When a defect pair of phosphorus on the silicon site and hydrogen at an interstitial site in 4H-carborundum (4H polytype, charge +1, spin 1/2, on the hexagonal site of Si, about C3v symmetry, nucleus: Si with 4 C at 1.87 to 1.92 Å, 3.15 Å from the atom with the most spin, mean of 6 alike) is calculated with r²SCAN on HSE06 geometries (remark: this charge is never the stable one), the site spin magnetisation (Voronoi-cell integration) is 0.011 electrons.
We ran r²SCAN-D4/SMD//B3LYP-D4 on the breaking of the Si-O bond in a cluster model of SiO2, Si(OSiH3)2(OCH3)-OSiH3, by HF with H3O⁺ participation in the aqueous phase (associative route in 1 M pre-associated etchant with 3 extra explicit solvent waters) (remark: this method missed its lab check) and found that its Gibbs free energy barrier at 25 °C (largest rise from the reactants or any preceding minimum) is 61.8 kJ/mol and its log10 of the Eyring rate constant per bond (s⁻¹) at 25 °C and 1 M preassociated etchant is 2.0.
When a short-circuited Mo(110)/Hf0.5Zr0.5O2(001)/Mo(110) capacitor with a polar Pca2_1 film (8 cation monolayers of ordered alloy, misfit taken up by straining the bcc Mo, abrupt interfaces, no domain walls, 1/2 ML of F added at the top interface (ML = one per outermost cation), downward polarization referred to cubic fluorite) is calculated with RPBE on r²SCAN+rVV10 geometries (remark: not checked against measurements), the out-of-plane electric field E_film (negative if opposed to the polarization P) is 0.6 MV/cm.
We ran rev-vdW-DF2 on PF3* → PF2* + F* on the Si-terminated NiSi2(111) surface and found that its P-F bond length in the transition state (breaking bond) is 1.94 Å, its imaginary frequency of the transition state (magnitude, rigid slab) is 207 cm⁻¹, its total net Bader charge of the adsorbed species in the TS geometry is -0.40 e and its change in forward activation energy on including zero-point energy is -0.04 eV.
When V adatom on free-standing graphene with a H-passivated six-atom pore (one ring missing), one H on each of the 6 rim atoms (adsorbed state, 72-atom supercell of the sheet) is calculated with r²SCAN+rVV10, the E_vac − EF on the atom's side is 3.59 eV.
When Al_Hf in the W(110)–m-HfO2(010)–W(110) capacitor stack (at interface 1, 3.0 Å from the electrode's outer plane, bonded to 5 O, 9.4×10¹³ per cm²) is calculated with HSE06 (remark: one site in one model; a hybrid's energy for a metal is a doubtful reference; not checked against measurements), the E^f with the electron chemical potential at the electrode Fermi level, referred to elemental fcc Al and hcp Hf is 0.69 eV.
When a surface Ru atom (bonded to 9 Ru, and to Hf of the adsorbate; level with the adsorbate-free surface's top heavy atom) beside the adsorbed product of the step Hf(NMe2)4 → Hf(NMe2)3* + NMe2* on bare Ru(0001) (coverage 0.99 per nm²) is calculated with r²SCAN on r²SCAN+rVV10 geometries (remark: the product may have lower forms), the Bader effective charge of ruthenium in the ground state is -0.38 e and the Bader atomic charge q(Ru) in the core-hole final state, hole charge counted is -0.63 e.
When phosphorus on the silicon site in beta-trisilicon tetranitride (q = +1, point group Cs) is calculated with PBEsol at r²SCAN's lattice, the average distance between the defect P atom and 4 neighboring N atoms is 1.662 Å.
When the reaction SiH4(g) → SiH3* + H* (dissociative adsorption; SiH3 goes to the P atom and H to the Ga atom) at two bonded surface atoms (bare Ga and bare P) on clean (110)-oriented GaP surface (simulation box cross-sectional area: 1.25 nm2) is calculated with rev-vdW-DF2//r²SCAN+rVV10 (remark: not checked against measurements), the binding energy of the reactant to the surface (negative if bound) is -0.35 eV and the product energy relative to the isolated reactants is -0.82 eV.
When the nitrogen-on-oxygen substitutional defect in InGaZnO4 (amorphous, low density, 5.24 g/cm³) (charge +1, as N bonded to an O, with O bonded to In at 2.11 Å, In at 2.27 Å, and N bonded to Ga at 1.86 Å, Ga at 1.87 Å) is calculated with r2SCAN (remark: a learned potential made the glass), the length of the O–N bond is 1.517 Å, the harmonic wavenumber of the highest localised defect vibration (host immobilised) is 826 cm⁻¹, the net charge on that O (Bader partitioning) is -0.89 e and the net charge on that N (Bader partitioning) is -0.91 e.
We ran transition-state theory on optB88-vdW//r²SCAN+rVV10 on the reaction C2H3O2* + H2 → AcOH + H* at a full inhibitor layer of acetic acid (bound by AcOH → C2H3O2* + ½ H2; 7.4 per nm²) on clean tungsten (110) surface (1.48 nm² supercell, gas pressure 10 Pa) (remark: r2SCAN+rVV10 missed its lab check on layers' densities and losses) and found that its activation energy for reaction out of the adsorbed state from the Arrhenius equation at 250 °C is 1.78 eV, its decadic logarithm of the rate coefficient in s⁻¹ for reaction out of the adsorbed state at 250 °C is -6.8, its common logarithm of the rate coefficient for the reverse process (per second) at 250 °C is 7.4, its −kB d ln k_des/d(1/T) of the gaseous product at 250 °C is 0.68 eV, its decadic logarithm of the rate constant for release of the gaseous product from the surface in s⁻¹ at 250 °C is 12.0 and its log10 of the fraction of impinging molecules that react at 250 °C is -19.2.
When P42/nmc tetragonal HfO2, Ca on 3.12% of cation sites, compensating O vacancies on 1.56% of O sites (epitaxial constraint: polar phase (001), biaxial strain -2%, orientation of lowest energy for this phase, 1 SQS, Hf31CaO63) is calculated with r2SCAN (remark: not checked against measurements), the pseudocubic lattice parameter, shortest axis is 4.933 Å, the middle pseudocubic lattice parameter is 5.115 Å and the longest pseudocubic lattice parameter is 5.146 Å.